Computed values

Calculations on the (010) surface plane of VCoNi$_2$Si$_5$ (space group Imm2) (t$_{film}$ = 3.8 Å) with r2SCAN (remark: doubtful: the gap is so narrow that the bands may be crossed or inverted) yield a computed energy gap of 0.1 eV.
With HSE06, we obtain for a neutral vacant N site (VN) in Al$_2$NP (space group Pmn2$_1$) (cell size N$_{atoms}$ = 32) a computed max. energy gap near E$_F$ of 0.325 eV, a computed HOMO-LUMO energy gap ΔE$_{HL}$ of 0.325 eV, a total spin moment per cell of 1 Bohr magnetons and a maximum site-projected spin moment of 0.056 Bohr magnetons.
With LDA, we obtain for CdSnTe$_2$ (space group P4/mmm) (remark: doubtful) an enthalpy of mixing ΔH$_{mix}$ from the Fm-3m end members SnTe and CdTe of -3.036 meV atom⁻¹.
Calculations on Nb$_2$MoNi (space group P4/mmm) with r2SCAN+rVV10 yield a ΔH$_f$ of -0.1 eV per atom.
Calculations on trigonal HfS6TiZr (space group P3m1, No. 156) with optB88-vdW yield a computed max. energy gap near E$_F$ of 0.397 eV and a computed HOMO-LUMO energy gap ΔE$_{HL}$ of 0.397 eV.
Calculations on TiPt$_2$Ga (space group Pmmn) with r2SCAN yield a DOS near E$_F$ (about ±0.4 eV) of 0.529 states/eV per atom.
Calculations on a neutral vacant Sc site (VSc) (site 1 of 2) in Sc$_2$InN$_3$ (space group C2/c) (cell size N$_{atoms}$ = 36) with r2SCAN (remark: doubtful: the moment doesn't fit the electron count, so bands are partly filled on this k-mesh) yield a total spin moment per cell of 2.884 Bohr magnetons and a maximum site-projected spin moment of 0.358 Bohr magnetons.
Calculations on the (11-20) surface of CoPd2Ni4 (space group R3m) (6.4 Å film) with optPBE-vdW (remark: doubtful: it includes the strain energy of another functional's geometry) yield a surface energy σ of 1.9 J m-2.
With PBEsol, we obtain for the (110) surface plane of Ta$_8$Ni (space group I4/mmm) (t$_{film}$ = 20.2 Å) an electron work function of 4.9 eV.
Calculations on a Ge dopant on a Se site (GeSe) in stannite copper cadmium tin selenide (space group I-42m) (1 out of 16) with r2SCAN yield a substitutional energy of 2.2 eV.
With HSE06, we obtain for a S dopant on a Te site (STe) in LaTlSeTe (space group R3m) (25% S substitution) a computed max. energy gap near E$_F$ of 2.034 eV and a computed HOMO-LUMO energy gap ΔE$_{HL}$ of 2.034 eV.
Calculations on the (001) surface plane of Au$_4$Al (space group P2$_1$3) (t$_{film}$ = 3.5 Å) with MACE-MPA-0 (machine-learned potential) yield a surface energy σ of 0.7 J m-2.
With DD-PBE0, we obtain for strontium lutetium oxide (space group Fddd) a computed max. energy gap near E$_F$ of 5.646 eV and a computed HOMO-LUMO energy gap ΔE$_{HL}$ of 5.646 eV.
With r2SCAN, we obtain for CaPtH4 (space group Immm) a cell volume per atom of 11 A^3/atom.
With HSE06+D3, we obtain for a sheet of Y2CBr2 (space group R-3m) (1 layer) an ionization potential (IP) of 6.2 eV.
With r2SCAN, we obtain for a neutral Ti antisite on the Zn site (TiZn) in TiNbZn$_4$ (space group F-43m) (cell size N$_{atoms}$ = 24) a DOS near E$_F$ (about ±0.4 eV) of 0.905 states/eV per atom.
Calculations on ScRu$_4$Sn$_3$ (space group I4/mmm) with PET-OMat-S (machine-learned potential) yield a ΔH$_f$ of -0.3 eV per atom.
With r2SCAN, we obtain for the (110) surface of MgSc5Ni4 (space group P4/mmm) (4.5 Å film) a surface energy σ of 1.3 J m-2.
Calculations on HgMoNiIr (space group I4/mmm) with PBEsol yield a cell volume per atom of 15 A^3/atom.
With HSE06, we obtain for the (10-10) surface plane of PdPtGe (space group P6$_3$mc) (t$_{film}$ = 7.1 Å) (remark: doubtful: it includes the strain energy of another functional's geometry) a surface energy σ of 1.7 J m-2.
With PBEsol, we obtain for a neutral H interstitial in SnGe6Si9 (space group Pm) (32-atom cell, from the pure elements) an E$_f$ of 1.3 eV.
Calculations on the (110) surface plane of Zr$_3$Au (space group P4/mmm) (t$_{film}$ = 4.5 Å) with r2SCAN yield an electron work function of 3.9 eV.
Calculations on the (11-20) surface plane of BaAgSi (space group P6$_3$/mmc) (t$_{film}$ = 6.6 Å) with PBEsol yield a surface energy σ of 0.8 J m-2.
With HSE06, we obtain for a Ge dopant on a Bi site (GeBi) in Na$_2$TaBiO$_6$ (space group R3) (1 out of 4) (remark: doubtful) a total spin moment per cell of 0.500 Bohr magnetons and a maximum site-projected spin moment of 0.054 Bohr magnetons.